DFT results

compound & space group & case & method & remark & result \\
\hline
YbH2 & Pnma & (100) surface, 11.3 Å film & DFT (PBEsol) & 4f levels left out & CBM depth below vacuum 2.54 eV \\
BiSc$_{2}$N$_{3}$ & Immm & (0 1 0) face, 9.6 Å thick layer & HSE06 hybrid DFT & - & computed smallest direct gap 2.619 eV \\
ZrTiNbN$_{3}$ & P3m1 & (11$\bar{2}$0) face, 6.2 Å thick layer & r2SCAN meta-GGA & doubtful: it includes the strain energy of another functional's geometry & surface formation energy 2.62 J m-2 \\
Hf$_{2}$ZrS$_{6}$ & R$\bar{3}$ & - & PBE+D3(BJ) & - & conduction-band effective mass 0.56 m0 \\